Calculated properties

Q: What does DFT (PBEsol) give for Pb2SnSe3 (Cmmm)?
A: The formation energy is -0.50 eV per atom.